At the r2SCAN+rVV10 level, the band of the skeletal bend at CH bonded to two C and Hf (mixed with the bend of CH bonded to two C and Hf; skeletal bend at Hf bonded to five C and three O; the higher in wavenumber of 2 such; 2 modes per cell) at the reacting site before the step O-Hf(C5H5)(OH)2* + H2O → O-Hf(OH)3* + CpH (earlier: HfCp(NMe2)3 binds at O-H and loses NMe2 as HNMe2, then H2O replaces the grafted group's NMe2 with OH, releasing HNMe2 (twice)) on hydroxylated (101) face of α-cristobalite SiO₂ with 4.9 OH nm⁻² present as single silanols (supercell cross-section 1.6 nm²) shows a share of the named motion in the band of 51 %.